bare W(110), reaction Mo(NtBu)2(NMe2)2 → Mo(NtBu)2(NMe2)* + NMe2* (Mo(NtBu)2(NMe2)2 = bis(tert-butylimido)bis(dimethylamido)molybdenum), 1.48 nm² cell
functional: RPBE//r²SCAN+rVV10
remark: r2SCAN+rVV10 missed its lab check on barriers; a higher saddle may lie on the way; the saddle may be that of another motion
reaction barrier from the adsorbed state: -0.44 eV
saddle-point energy relative to the isolated reactants: -0.97 eV

(110) MgF2 surface, cell area 1.58 nm²
functional: r²SCAN+rVV10
VBM position of the slab on the absolute vacuum scale: -9.19 eV
conduction band minimum of the slab relative to vacuum: -2.39 eV

F⁻-mediated splitting of Ge(SiH3)(OH)2-SiH3 (SiGe model cluster) at its Ge–Si bond under aqueous conditions, associative attack at 1 molar etchant, with 3 more water molecules included explicitly
functional: B3LYP-D4/C-PCM
remark: this method missed its lab check; ωB97M-V's barriers for Ge and SiGe are far above those from measured etch rates
G(top) − G(bottom) at 25 °C for the two points that set the ωB97M-V barrier: 132.8 kJ mol⁻¹

monoclinic HfO2, O_i-Sn_Hf associate, charge 0, at a 3-fold site of O, C1 symmetry, atom: the defect's O, with 1 O and 3 Hf as neighbours
functional: r2SCAN meta-GGA
Einstein wavenumber ν̃_E in the stiffest direction with the remaining atoms held fixed: 676 cm^-1
Einstein wavenumber along the intermediate principal axis (all other atoms fixed): 426 cm^-1
single-atom vibrational frequency in the softest direction with all other atoms frozen: 281 cm^-1

Co(C2H5)Cl on the (0001) surface of cobalt
functional: RPBE//rev-vdW-DF2
remark: the same calculation in rev-vdW-DF2 missed its lab check
formation energy (reference phases: Co(s), CH4(g), HCl(g), H2(g)): 1.64 eV

P21/c ZrO2 with 6.25% of the cations replaced by Si, in-plane cell vectors of the polar phase's (001) plane scaled by -1% biaxial strain, own orientation of lowest energy, one special quasi-random Zr30Si2O64 cell
functional: r²SCAN+rVV10
remark: the monoclinic phase is strongly distorted
mean qB(Si): 3.29 e
mean qB(Zr): 2.69 e
mean qB(O): -1.36 e

GaN(0001), with OH on three in four of the top Ga atoms and H2O on the rest, after replacing 1.0 OH per nm² by Br, 1.05 nm² cell
functional: r²SCAN+rVV10
remark: the polar slab has an unscreened field; the starting surface has a lower form
vacuum level shift relative to the unmodified surface, referenced to the electrostatic potential deep in the slab: 0.12 eV

anatase TiO2 (space group I41/amd), Cu_Ti, charge +1, spin 2, about Cs symmetry, nucleus: Ti with 6 O at 1.84 to 2.28 Å, 3.32 Å from the atom with the most spin
functional: r²SCAN on HSE06 geometries
remark: hardly checked against measurements for such a metal; a lower, rearranged state exists; in a test radical the isotropic part was over 25% off the all-electron value
isotropic HFCC of titanium-47: 2.47 MHz
⁴⁷Ti anisotropic hyperfine coupling b (A∥ = a + 2b): 0.06 MHz

the gas-phase dissociation WCp2 → WCp + Cp
functional: r²SCAN-D4//ωB97X-D3(BJ)
remark: not checked against measurements; a ground state's spin is unsure; a structure keeps a stray imaginary mode
energy required to break the bond at T = 0 K: 5.70 eV

orthorhombic calcium thallium nitride Ca7Tl3N2 (space group Cmmm), r2SCAN-relaxed structure, c < a < b
functional: HSE06 hybrid DFT
ρ₀λ product along a (constant mean free path approximation): 26.9 ×10⁻¹⁶ Ω m²
b-axis ρ₀λ figure of merit in the constant-mean-free-path approximation: 50.4 ×10⁻¹⁶ Ω m²
c-axis ρ₀λ figure of merit in the constant-mean-free-path approximation: 13.7 ×10⁻¹⁶ Ω m²
ρλ product (constant mean free path, from the direction-averaged conductivity): 23.1 ×10⁻¹⁶ Ω m²

the gas-phase protolysis CoCp(CO)2 + HCOOH → Co(HCOO)(CO)2 + CpH
functional: transition-state theory with Eckart tunneling on ωB97M-V//ωB97X-D3(BJ)
remark: this method missed its lab check on rates; needs a change of spin, so may be far slower
log10 of the HPL rate coefficient (cm³ molecule⁻¹ s⁻¹) on the triplet PES at 100 °C: -21.0
log10 of the HPL rate coefficient (cm³ molecule⁻¹ s⁻¹) on the triplet PES at 200 °C: -19.4
log10 of the HPL rate coefficient (cm³ molecule⁻¹ s⁻¹) on the triplet PES at 300 °C: -18.4
log10 of the HPL rate coefficient (cm³ molecule⁻¹ s⁻¹) on the triplet PES at 400 °C: -17.6

C_Si + H near the 4H-SiC/SiO2 interface (polar faces), 4H-SiC(0001) Si-face/SiO2, interface no. 1, 0.8 Å on the semiconductor side
functional: r2SCAN meta-GGA
remark: one site in one model; includes a wider rearrangement of the stack; the passivant doesn't stay bonded at the defect; not checked against measurements
binding energy (positive if bound) relative to interstitial H 7.0 Å into the 4H-SiC (Fermi level at the VBM of 4H-SiC): 1.98 eV

gas-phase dissociative electron attachment e⁻ + GeCl3(SMe) → GeCl2(SMe) + Cl⁻
functional: PBE0-D3(BJ)//ωB97X-D3(BJ)
remark: not checked against measurements
minimum energy thermochemically required for the reaction at 0 K: 0.20 eV

the gas-phase dissociative ionization e⁻ + Fe(CO)3(NCMe) → Fe(CO)2(NCMe) + CO⁺ + 2 e⁻, NCMe: acetonitrile
functional: ωB97M-V//ωB97X-D3(BJ)
remark: not checked against measurements; a ground state's spin is unsure
minimum energy thermochemically required for the reaction at 0 K: 15.50 eV

CF2O on the (110) surface of molybdenum
functional: r²SCAN+rVV10//rev-vdW-DF2
remark: the same calculation in rev-vdW-DF2 missed its lab check; some starts fell apart, so it may be short-lived
adsorption energy E_ads (negative = bound): -1.67 eV
ΔE_form (ref. H2O(g), CH4(g), HF(g), H2(g)): 1.33 eV

a-SiOₓ, x = 1.5, with a single Al interstitial, net charge +2, Fermi energy at midgap, cell average over ground-state sites
functional: r2SCAN meta-GGA
remark: not checked against measurements; the glass is a bond-switching model; charge or spin leaves the guest in some cells
E_sol (ref. bulk Al): 3.70 eV
solution energy (atomic Al reference): 0.11 eV

GaAs (space group F-43m), interstitial Cu at the As core of the 30° Shockley partial, Burgers vector 1/6⟨112⟩, line along ⟨110⟩, glide plane (111), core structure: glide set, with its core atoms paired along the line, one defect per 16.0 Å of line
functional: r2SCAN meta-GGA
shortest interatomic distance from Cu in the bulk crystal (charge state +1): 2.49 Å
Löwdin charge of Cu in the bulk, charge state +1: 0.84 e

free-standing (010) slab of polar orthorhombic (Pca21) Hf0.5Zr0.5O2 with 2 cation layers, polar axis c, Hf and Zr in alternate planes, in-plane lattice relaxed, with areas as cut, bare
functional: r²SCAN+rVV10
remark: not checked against measurements; the film left that phase as it relaxed, and what it became depends on the search; the k-mesh can miss a band edge
E_vac − E_VBM averaged over both surfaces: 7.67 eV
mean electron affinity of the two faces: 3.75 eV
calculated energy gap (counting any surface states): 3.92 eV

w-AlN(0001) capacitor (Al(001) electrodes, shorted, V = 0), single-domain film of 8 cation layers, abrupt interfaces, fcc-Al coherently strained to the film
functional: LDA on r²SCAN+rVV10 geometries
remark: the same calculation in r2SCAN+rVV10 missed its lab check; an electrode reconstructed; includes any change in the interface's bonding
switching-induced shift of the electron injection barrier (P away from minus toward the electrode): 0.00 eV

wurtzite GaN with Dy on 16.7% of the cation sites, stress-free, one quasi-random Ga40Dy8N48 cell, uniform polarization reversal through the layered hexagonal structure
functional: DFT (PBEsol)
remark: not checked against measurements
switching barrier Eb: 339.1 meV per formula unit
energy offset of the reversed-polarization state from the starting state, without dopant migration: 2.8 meV per formula unit
½ΔP on switching, c-axis component: 121.0 μC cm⁻²

aqueous complexation of [Cu(H2O)4]⁺ by C2O4²⁻ yielding [Cu(C2O4)(H2O)]⁻ + 3 H2O, ligand, in any protonation state: oxalate
functional: ωB97M-V/SMD//B3LYP-D4 with no outer waters
remark: this method missed its lab check; the method's mean absolute error on like measurements is 8.1 log units
log₁₀ K_bind (25 °C): 10.6
standard reaction Gibbs energy at 25 °C: -60.4 kJ mol⁻¹

wurtzite-structure GaN with 8.33% of its cation sites occupied by Lu, (0001) growth plane, -2% biaxial strain, disorder represented by a single quasi-random Ga44Lu4N48 supercell
functional: DFT (PBEsol)
remark: not checked against measurements
lattice parameter a: 3.161 Å
cell length c: 5.281 Å

Cu (space group Fm-3m), in tension along [100], other stresses relaxed
functional: r2SCAN meta-GGA
remark: past the first instability in r2SCAN
transverse strain ε⊥ orthogonal to [010] and the load under an applied tensile strain of 35%: -6.2 %
transverse strain ε⊥ orthogonal to [010] and the load under an applied tensile strain of 37.5%: -6.4 %
transverse strain ε⊥ orthogonal to [010] and the load under an applied tensile strain of 40%: -6.5 %
transverse strain ε⊥ orthogonal to [010] and the load under an applied tensile strain of 42.5%: -6.6 %
transverse strain ε⊥ orthogonal to [010] and the load under an applied tensile strain of 45%: -6.7 %

gas-phase bond fission of CHF2CF2 yielding CHF2CF + F, parent molecule: 1,1,2,2-tetrafluoroethyl radical
functional: ωB97M-V//ωB97X-D3(BJ)
remark: not checked against measurements
energy required to break the bond at T = 0 K: 4.71 eV